Relaxed structures from a DFT study of Te on Si's site at the perfect screw dislocation in Si (Fd-3m)

They can include metastable forms and reference structures, such as a clean host or a free molecule. Learned potentials proposed many of the starting structures, and made any amorphous part.

The defect in the dipole's cell (Si575Te, charge +2), relaxed in r2SCAN:
576
Lattice="20.3435 -18.8596 1.9249 19.8426 18.8596 -1.9245 0 0 15.3992" pbc="T T T"
Si 28.891 9.815 -0.955
Si 13.287 8.961 -0.691
Si 26.657 9.075 -0.736
Si 13.279 6.606 -0.627
Si 15.506 9.769 -0.552
Si 24.413 13.011 -0.575
Si 17.762 5.876 -0.463
Si 24.437 5.927 -0.534
Si 19.979 6.684 -0.452
Si 19.974 9.04 -0.494
Si 22.195 9.845 -0.536
Si 15.51 12.127 -0.517
Si 22.191 12.203 -0.484
Si 17.727 12.931 -0.442
Si 17.787 3.522 -0.324
Si 17.709 15.285 -0.308
Si 19.918 16.105 -0.289
Si 13.566 -0.453 0.046
Si 15.729 0.364 -0.032
Si 32.495 0.356 -0.025
Si 39.075 0.39 0.012
Si 19.857 18.456 -0.04
Si 5.599 0.441 0.081
Si 24.633 -3.51 0.392
Si 13.501 -2.812 0.358
Si 28.741 0.569 0.422
Si 5.487 2.785 0.358
Si 34.546 3.487 0.406
Si 26.854 -2.703 0.541
Si 11.317 -3.701 0.643
Si 32.325 2.683 0.555
Si 7.719 3.508 0.607
Si 11.306 -6.02 0.718
Si 7.71 5.882 0.702
Si 29.142 -6.675 0.838
Si 30.015 6.675 0.851
Si 30.023 9.034 0.923
Si 9.055 -6.685 1.044
Si 9.925 6.648 1.048
Si 9.926 9.012 0.968
Si 31.363 -5.928 1.192
Si 27.746 3.69 1.247
Si 27.762 6.01 1.166
Si 12.162 9.749 1.191
Si 25.544 9.853 1.236
Si 31.375 -3.551 1.307
Si 12.202 2.677 1.347
Si 14.41 5.842 1.343
Si 25.545 12.217 1.299
Si 6.764 -2.664 1.379
Si 16.631 6.644 1.437
Si 23.32 6.71 1.4
Si 16.628 9 1.389
Si 23.318 9.067 1.371
Si 18.848 9.805 1.431
Si 14.387 12.905 1.397
Si 4.546 -3.486 1.501
Si 33.602 -2.807 1.54
Si 25.562 2.792 1.526
Si 14.423 3.484 1.49
Si 21.101 5.905 1.479
Si 18.843 12.16 1.476
Si 21.06 12.967 1.465
Si 10.283 -0.55 1.601
Si 18.91 2.736 1.634
Si 21.12 3.55 1.61
Si 21.033 15.321 1.607
Si 25.486 0.433 1.833
Si 33.565 -0.469 1.894
Si 16.774 -0.431 1.95
Si 23.322 -0.384 1.912
Si 2.203 0.418 1.909
Si 12.402 0.353 1.881
Si 18.979 0.386 1.897
Si 35.76 0.37 1.94
Si 6.677 -0.339 2.028
Si 19.165 -16.119 2.184
Si 21.375 -15.303 2.203
Si 21.27 -3.541 2.204
Si 16.828 -2.784 2.182
Si 21.35 -12.949 2.333
Si 19.086 -6.699 2.337
Si 21.304 -5.894 2.346
Si 14.616 -3.588 2.288
Si 23.479 -2.724 2.25
Si 35.677 2.713 2.279
Si 4.364 3.574 2.285
Si 16.89 -12.213 2.377
Si 23.568 -12.148 2.408
Si 16.877 -9.856 2.425
Si 23.564 -9.791 2.439
Si 19.099 -9.055 2.381
Si 14.631 -5.942 2.419
Si 14.667 -13.012 2.472
Si 25.786 -6.631 2.511
Si 10.153 -2.773 2.511
Si 12.415 -9.088 2.624
Si 25.784 -8.986 2.576
Si 12.416 -6.739 2.63
Si 28.037 -3.5 2.578
Si 31.156 3.503 2.584
Si 28.023 -5.868 2.7
Si 8.813 2.867 2.654
Si 31.156 5.866 2.704
Si 8.71 0.561 2.932
Si 28.765 0.6 2.909
Si 28.892 9.833 2.901
Si 7.935 -5.866 3.035
Si 11.059 5.846 3.041
Si 32.518 -6.76 3.114
Si 28.903 2.909 3.1
Si 26.654 6.727 3.148
Si 26.661 9.082 3.14
Si 7.946 -3.497 3.155
Si 30.241 -2.77 3.223
Si 11.061 3.48 3.182
Si 13.284 6.627 3.228
Si 13.282 8.988 3.163
Si 24.434 5.937 3.322
Si 15.507 9.774 3.299
Si 22.192 9.839 3.311
Si 15.506 12.131 3.332
Si 24.41 13 3.264
Si 24.444 3.583 3.445
Si 17.755 5.869 3.385
Si 19.974 6.678 3.393
Si 19.971 9.033 3.354
Si 22.189 12.196 3.363
Si 17.724 12.936 3.41
Si 34.728 -3.599 3.459
Si 3.398 -2.718 3.483
Si 15.561 2.698 3.471
Si 17.776 3.513 3.521
Si 17.705 15.292 3.545
Si 36.938 -2.787 3.558
Si 22.235 2.77 3.555
Si 19.914 16.107 3.567
Si 26.732 -0.345 3.721
Si 3.244 -0.378 3.824
Si 20.085 -0.403 3.85
Si 36.908 -0.436 3.813
Si 15.6 0.356 3.826
Si 22.269 0.42 3.818
Si 39.105 0.388 3.848
Si 19.847 18.456 3.841
Si 13.376 -0.459 3.928
Si 5.409 0.436 3.9
Si 32.511 0.368 3.881
Si 22.498 -16.093 4.102
Si 18.048 -15.336 4.145
Si 17.944 -3.569 4.123
Si 20.154 -2.754 4.098
Si 30.392 -0.547 4.135
Si 24.625 -3.492 4.235
Si 13.488 -2.803 4.207
Si 5.474 2.794 4.21
Si 18.015 -12.981 4.281
Si 24.688 -12.932 4.335
Si 20.234 -12.176 4.269
Si 20.221 -9.82 4.308
Si 22.443 -9.018 4.349
Si 15.753 -6.724 4.332
Si 22.433 -6.66 4.296
Si 17.971 -5.923 4.255
Si 34.533 3.497 4.259
Si 13.544 -12.233 4.441
Si 15.759 -9.08 4.366
Si 24.655 -5.853 4.39
Si 26.844 -2.67 4.352
Si 32.313 2.692 4.403
Si 26.911 -12.153 4.505
Si 13.541 -9.88 4.504
Si 26.909 -9.799 4.516
Si 11.257 -3.525 4.457
Si 7.658 3.683 4.494
Si 11.266 -5.899 4.555
Si 7.669 6.002 4.567
Si 29.147 -6.693 4.686
Si 30.017 6.665 4.692
Si 29.139 -9.051 4.762
Si 9.93 9.019 4.817
Si 30.02 9.027 4.767
Si 9.05 -6.664 4.902
Si 9.922 6.661 4.893
Si 31.398 -6.029 5.015
Si 27.793 5.919 5.031
Si 31.418 -3.709 5.079
Si 27.785 3.555 5.121
Si 12.161 9.761 5.064
Si 25.529 9.876 5.086
Si 6.774 -2.696 5.199
Si 12.213 2.648 5.226
Si 14.409 5.83 5.192
Si 16.629 8.997 5.238
Si 23.312 9.07 5.222
Si 25.531 12.229 5.154
Si 4.553 -3.503 5.339
Si 14.431 3.468 5.345
Si 21.093 5.91 5.328
Si 16.631 6.639 5.288
Si 23.309 6.714 5.251
Si 18.851 9.803 5.28
Si 18.848 12.16 5.323
Si 14.388 12.906 5.253
Si 21.067 12.97 5.314
Si 33.599 -2.813 5.38
Si 25.564 2.797 5.371
Si 8.69 0.531 5.452
Si 18.901 2.738 5.48
Si 21.11 3.556 5.457
Si 21.044 15.327 5.454
Si 25.633 0.451 5.641
Si 33.674 -0.457 5.708
Si 6.572 -0.373 5.734
Si 23.423 -0.374 5.748
Si 18.957 0.387 5.723
Si 16.77 -0.434 5.754
Si 2.207 0.415 5.812
Si 35.837 0.365 5.78
Si 12.299 0.323 5.876
Si 19.176 -16.122 6.032
Si 16.82 -2.784 6.023
Si 21.386 -15.312 6.051
Si 14.611 -3.593 6.133
Si 21.276 -3.533 6.056
Si 23.489 -2.716 6.102
Si 35.685 2.706 6.113
Si 4.362 3.573 6.142
Si 21.357 -12.957 6.182
Si 16.889 -12.207 6.228
Si 19.1 -9.049 6.233
Si 19.089 -6.694 6.19
Si 21.308 -5.888 6.197
Si 14.668 -13.006 6.329
Si 23.575 -12.156 6.258
Si 16.879 -9.85 6.277
Si 23.564 -9.8 6.287
Si 14.63 -5.946 6.26
Si 12.408 -9.084 6.446
Si 25.79 -9.021 6.418
Si 12.408 -6.727 6.433
Si 25.78 -6.66 6.352
Si 27.998 -3.515 6.386
Si 8.821 2.753 6.361
Si 31.126 3.494 6.434
Si 28.005 -5.88 6.536
Si 10.163 -2.883 6.504
Si 30.373 -0.589 6.64
Si 31.138 5.863 6.555
Si 28.89 9.821 6.746
Si 10.265 -0.577 6.781
Si 7.918 -5.861 6.895
Si 30.243 -2.894 6.906
Si 11.042 5.843 6.884
Si 32.515 -6.747 6.99
Si 7.916 -3.496 7.034
Si 28.904 2.797 7.04
Si 11.029 3.475 7.004
Si 26.643 6.742 6.958
Si 13.287 8.962 7.009
Si 26.653 9.087 6.968
Si 13.279 6.606 7.074
Si 15.506 9.768 7.148
Si 24.414 13.009 7.127
Si 17.762 5.876 7.238
Si 24.431 5.937 7.165
Si 19.98 6.683 7.249
Si 19.974 9.039 7.207
Si 22.195 9.845 7.165
Si 15.51 12.126 7.18
Si 22.191 12.203 7.217
Si 34.721 -3.599 7.297
Si 3.418 -2.72 7.327
Si 15.578 2.706 7.331
Si 24.436 3.583 7.289
Si 17.726 12.931 7.258
Si 36.929 -2.786 7.414
Si 22.226 2.771 7.397
Si 17.788 3.523 7.377
Si 17.707 15.285 7.389
Si 19.917 16.104 7.412
Si 32.39 0.332 7.566
Si 22.261 0.419 7.625
Si 13.567 -0.452 7.747
Si 3.376 -0.378 7.686
Si 20.061 -0.403 7.679
Si 26.615 -0.378 7.663
Si 36.885 -0.437 7.687
Si 15.731 0.364 7.669
Si 39.072 0.388 7.715
Si 19.852 18.455 7.663
Si 5.6 0.44 7.783
Si 28.73 0.555 7.835
Si 20.146 -2.752 7.945
Si 22.494 -16.091 7.965
Si 18.051 -15.335 7.988
Si 17.936 -3.565 7.97
Si 18.017 -12.982 8.126
Si 20.235 -12.178 8.114
Si 22.43 -6.667 8.145
Si 17.963 -5.92 8.104
Si 24.621 -3.512 8.082
Si 13.502 -2.811 8.059
Si 5.488 2.785 8.059
Si 34.531 3.477 8.09
Si 24.69 -12.931 8.195
Si 20.222 -9.823 8.156
Si 15.753 -9.079 8.216
Si 22.443 -9.022 8.196
Si 15.744 -6.722 8.183
Si 24.652 -5.869 8.234
Si 26.838 -2.7 8.2
Si 32.31 2.655 8.208
Si 13.528 -12.223 8.29
Si 11.318 -3.7 8.344
Si 7.719 3.507 8.308
Si 26.906 -12.134 8.404
Si 13.525 -9.859 8.35
Si 26.906 -9.784 8.393
Si 11.306 -6.019 8.419
Si 7.711 5.881 8.402
Si 29.141 -6.683 8.527
Si 30.014 6.677 8.545
Si 29.143 -9.046 8.614
Si 30.023 9.036 8.622
Si 9.055 -6.681 8.745
Si 9.925 6.647 8.748
Si 9.926 9.011 8.668
Si 31.366 -5.946 8.871
Si 31.388 -3.575 8.902
Si 27.739 3.702 8.924
Si 27.76 6.02 8.864
Si 12.161 9.752 8.892
Si 25.545 9.853 8.943
Si 12.202 2.677 9.048
Si 14.409 5.843 9.045
Si 25.546 12.216 9.004
Si 6.765 -2.665 9.079
Si 16.631 6.644 9.138
Si 23.32 6.711 9.104
Si 16.628 9 9.089
Si 23.318 9.067 9.073
Si 18.848 9.805 9.132
Si 14.386 12.903 9.095
Si 4.547 -3.488 9.202
Si 33.599 -2.815 9.228
Si 25.555 2.807 9.216
Si 14.423 3.485 9.191
Si 21.102 5.905 9.181
Si 18.843 12.16 9.176
Si 21.059 12.967 9.166
Si 10.284 -0.55 9.302
Si 18.911 2.737 9.336
Si 21.122 3.55 9.314
Si 21.033 15.321 9.307
Si 33.501 -0.467 9.486
Si 25.459 0.446 9.502
Si 23.303 -0.384 9.603
Si 2.199 0.417 9.611
Si 12.402 0.354 9.582
Si 18.98 0.387 9.603
Si 35.721 0.364 9.617
Si 16.775 -0.431 9.653
Si 6.678 -0.34 9.729
Si 19.165 -16.12 9.883
Si 21.375 -15.305 9.904
Si 21.267 -3.542 9.903
Si 16.828 -2.784 9.884
Si 23.476 -2.724 9.944
Si 21.349 -12.95 10.033
Si 19.084 -6.7 10.036
Si 21.302 -5.895 10.045
Si 14.617 -3.588 9.989
Si 35.664 2.709 9.963
Si 4.363 3.574 9.986
Si 16.885 -12.217 10.074
Si 23.567 -12.15 10.108
Si 16.875 -9.859 10.124
Si 23.562 -9.793 10.138
Si 19.097 -9.056 10.08
Si 14.631 -5.942 10.12
Si 14.661 -13.02 10.164
Si 25.775 -6.639 10.207
Si 27.981 -3.526 10.246
Si 10.154 -2.773 10.211
Si 31.153 3.485 10.246
Si 12.414 -9.087 10.323
Si 25.782 -8.993 10.274
Si 12.416 -6.739 10.331
Si 28.62 0.639 10.288
Si 28.018 -5.895 10.394
Si 8.813 2.867 10.354
Si 31.149 5.853 10.396
Si 8.711 0.561 10.632
Si 28.894 9.828 10.603
Si 7.935 -5.866 10.737
Si 11.059 5.847 10.742
Si 32.515 -6.756 10.809
Si 30.231 -3.001 10.847
Si 28.899 2.894 10.77
Si 26.664 9.074 10.846
Si 7.947 -3.497 10.856
Si 11.06 3.481 10.882
Si 13.283 6.631 10.929
Si 26.662 6.714 10.857
Si 13.28 8.992 10.866
Si 24.438 5.934 11.026
Si 15.506 9.776 10.999
Si 22.192 9.838 11.013
Si 15.504 12.132 11.032
Si 24.41 13 10.966
Si 34.725 -3.6 11.147
Si 24.452 3.58 11.15
Si 17.756 5.869 11.086
Si 19.974 6.677 11.095
Si 19.971 9.033 11.054
Si 22.189 12.195 11.064
Si 17.722 12.938 11.109
Si 3.398 -2.718 11.183
Si 15.561 2.697 11.172
Si 17.777 3.513 11.223
Si 17.701 15.294 11.244
Si 36.934 -2.787 11.256
Si 22.242 2.769 11.259
Si 19.911 16.108 11.266
Si 26.713 -0.349 11.373
Si 3.245 -0.379 11.523
Si 36.875 -0.435 11.498
Si 15.601 0.356 11.528
Si 22.286 0.42 11.528
Si 39.084 0.387 11.544
Si 19.84 18.458 11.534
Si 13.376 -0.459 11.629
Si 20.096 -0.403 11.556
Si 5.409 0.436 11.599
Si 32.644 0.431 11.556
Si 22.497 -16.094 11.803
Si 18.04 -15.341 11.841
Si 17.946 -3.57 11.823
Si 20.157 -2.754 11.801
Te 30.286 -0.548 11.818
Si 24.621 -3.49 11.931
Si 13.488 -2.803 11.907
Si 5.474 2.794 11.91
Si 18.01 -12.984 11.978
Si 24.688 -12.932 12.035
Si 20.231 -12.178 11.968
Si 20.22 -9.821 12.007
Si 22.443 -9.018 12.049
Si 15.753 -6.726 12.032
Si 22.433 -6.659 11.995
Si 17.971 -5.924 11.955
Si 26.844 -2.669 12.042
Si 34.539 3.499 11.952
Si 13.539 -12.24 12.134
Si 15.757 -9.083 12.065
Si 24.657 -5.853 12.09
Si 32.302 2.728 12.097
Si 26.911 -12.153 12.205
Si 13.538 -9.886 12.201
Si 26.908 -9.799 12.217
Si 11.257 -3.526 12.158
Si 7.659 3.684 12.194
Si 11.266 -5.9 12.255
Si 7.67 6.003 12.268
Si 29.143 -6.696 12.391
Si 30.021 6.649 12.392
Si 29.139 -9.054 12.464
Si 9.93 9.021 12.521
Si 30.021 9.015 12.467
Si 9.051 -6.667 12.604
Si 9.922 6.663 12.594
Si 31.398 -6.042 12.722
Si 27.808 5.88 12.734
Si 31.433 -3.718 12.801
Si 27.811 3.497 12.837
Si 12.159 9.767 12.768
Si 25.531 9.873 12.787
Si 6.774 -2.696 12.899
Si 12.212 2.647 12.925
Si 14.409 5.83 12.891
Si 16.629 8.998 12.937
Si 23.313 9.067 12.923
Si 25.532 12.227 12.854
Si 4.553 -3.503 13.039
Si 14.431 3.468 13.044
Si 21.095 5.908 13.029
Si 16.63 6.639 12.988
Si 23.313 6.71 12.954
Si 18.85 9.804 12.979
Si 18.847 12.161 13.022
Si 14.388 12.907 12.954
Si 21.066 12.971 13.013
Si 33.612 -2.822 13.08
Si 25.576 2.787 13.077
Si 8.69 0.531 13.151
Si 18.904 2.737 13.18
Si 21.114 3.553 13.159
Si 21.044 15.328 13.152
Si 33.659 -0.472 13.437
Si 6.572 -0.373 13.433
Si 18.962 0.385 13.426
Si 25.692 0.446 13.354
Si 16.774 -0.435 13.454
Si 23.462 -0.375 13.455
Si 2.202 0.416 13.507
Si 35.829 0.365 13.487
Si 12.297 0.323 13.575
Si 19.168 -16.123 13.729
Si 21.38 -15.313 13.75
Si 16.821 -2.785 13.724
Si 14.611 -3.594 13.833
Si 21.284 -3.531 13.758
Si 23.501 -2.716 13.808
Si 35.677 2.708 13.816
Si 4.361 3.574 13.84
Si 21.355 -12.957 13.881
Si 16.889 -12.208 13.927
Si 19.1 -9.049 13.933
Si 19.09 -6.693 13.89
Si 21.31 -5.887 13.898
Si 14.664 -13.003 14.026
Si 23.574 -12.155 13.957
Si 16.878 -9.851 13.976
Si 23.564 -9.799 13.988
Si 14.63 -5.948 13.96
Si 12.408 -9.089 14.146
Si 25.792 -9.018 14.119
Si 12.407 -6.731 14.132
Si 25.78 -6.655 14.054
Si 27.985 -3.505 14.101
Si 8.822 2.754 14.061
Si 28.008 -5.875 14.24
Si 10.163 -2.883 14.204
Si 31.136 3.482 14.162
Si 31.141 5.856 14.262
Si 10.265 -0.578 14.481
Si 7.918 -5.862 14.594
Si 30.241 -2.947 14.648
Si 11.042 5.843 14.584
Si 32.511 -6.737 14.71
Si 7.916 -3.497 14.734
Si 11.029 3.476 14.703
Si 26.651 6.725 14.654
Si 28.933 2.75 14.786
Si 34.722 -3.599 15.012
Si 3.417 -2.719 15.025
Si 30.459 -0.672 14.956
Si 15.578 2.705 15.029
Si 24.446 3.572 14.996
Si 36.931 -2.784 15.116
Si 22.234 2.767 15.098
Si 22.282 0.415 15.328
Si 3.375 -0.376 15.381
Si 20.075 -0.403 15.378
Si 26.663 -0.386 15.407
Si 36.889 -0.436 15.393
Si 20.15 -2.753 15.645
Si 22.492 -16.091 15.663
Si 18.047 -15.336 15.688
Si 17.939 -3.564 15.669
Si 18.016 -12.982 15.826
Si 20.234 -12.178 15.813
Si 22.433 -6.665 15.846
Si 17.964 -5.92 15.804
Si 24.69 -12.93 15.894
Si 20.222 -9.823 15.855
Si 15.753 -9.079 15.916
Si 22.444 -9.021 15.897
Si 15.744 -6.722 15.883
Si 24.656 -5.867 15.939
Si 13.531 -12.227 15.993
Si 26.906 -12.131 16.103
Si 13.525 -9.862 16.05
Si 26.907 -9.78 16.095
Si 29.143 -9.04 16.315
